Calculated properties

Compound	Symmetry	Method	Hyperbolic bandwidth [eV]	C*	Color coordinate L*	a* (+ red, − green)	b* value	Plasma energy (minimum over polarisation directions) [eV]
WGe2	I4/mmm	DFT-r2SCAN	0.00	2	80	1	-2	2.68
Cs2Au2Cd	Immm	DFT-r2SCAN	0.54	5	71	-3	4	1.86
Ni3Pd5	P4/mmm	DFT-r2SCAN	0.00	5	86	1	4	5.72
anti-rutile Ti2N	-	DFT-r2SCAN	0.00	4	76	-2	2	3.14